First-principles data

DD-r2SCANH with spin-orbit coupling run on Sr2BiNbO6 in P21/c finished: bandgap difference (lowest direct − fundamental, DD-r2SCANH) = 0.08 eV